a NiAl(110) coating on fluorite-structured CaF₂(111) was studied in r2SCAN+rVV10 (remark: this method failed a lab check: a work of adhesion's change between two substrates), where its work of separation equals 0.43 J m-2, its metal–substrate work of adhesion Wa (not exceeding 2σ_metal) equals 0.43 J m-2 and its wetting angle θ equals 142 deg.

Pt₂Si(101)/Co₂Si(001) was studied in r2SCAN+rVV10, where its work of separation equals 3.37 J m-2, its shortest interfacial contact distance equals 2.31 Å and its work function of Pt₂Si minus that of Co₂Si equals 0.29 eV.

MnBi(101̄0)/As₂Se₃(010) was studied in r2SCAN+rVV10 (remark: this method failed a lab check: work of separation), where its work of separation equals 0.85 J m-2.

Within r2SCAN+rVV10, YB₂(101̄1)/WB(001) is found to have a work of separation of 3.30 J m-2, a shortest interfacial contact distance of 1.76 Å and a work function of YB₂ minus that of WB of -1.35 eV.